TiMnFeCo [F-43m] was studied in vdW-DF-C09, where its magnetic moment equals 1.04 μB per atom.

Within r²SCAN, the (1 0 0) surface of intermetallic UPb2 [Cmmm] (6.7 Å film) is found to have a density of electronic states g(E) within roughly 0.2 eV on either side of the Fermi level of 1.101 states/eV per atom, a spin polarization near the Fermi level of 3.39 % and a maximum atom-resolved spin moment of 2.242 μB.

Within mBJ, a neutral Cr-on-Si antisite in CrSi2 [Fddd] (36-atom cell) is found to have a net μ_spin per cell of 2.003 μB and a maximum atom-resolved spin moment of 1.886 μB.

Within r²SCAN, the sodium lead manganese chloride Na2PbMnCl6 [R3] is found to have a maximum atom-resolved spin moment of 4.569 μB.

The (100) surface of Cd2HgS2Se [Cmc21] (6.3 Å film) was studied in HISS, where its electron affinity χ equals 3.84 eV.

The (11-20) surface of lead telluride PbTe [P63/mmc] (11.2 Å film) was studied in GGA-PBEsol, where its work function φ equals 4.33 eV. Experiment gives PbTe (cubic, Fm-3m) a work function of 5 eV (298 K).

Within optB88-vdW, a substitutional In impurity at the Hf site in hafnium cobalt germanide Hf4Co7Ge6 [Im-3m] (1 in 8) is found to have a density of electronic states g(E) within roughly 0.4 eV on either side of the Fermi level of 0.518 states/eV per atom.

A substitutional Zn impurity at the Cu site in intermetallic UAuCu4 [F-43m] (6.25% Zn) was studied in r²SCAN (remark: not the ground state), where its density of electronic states g(E) within roughly 0.4 eV on either side of the Fermi level equals 0.721 states/eV per atom, its spin polarization near the Fermi level equals 39.04 %, its net μ_spin per cell equals 9.365 μB and its maximum atom-resolved spin moment equals 2.148 μB.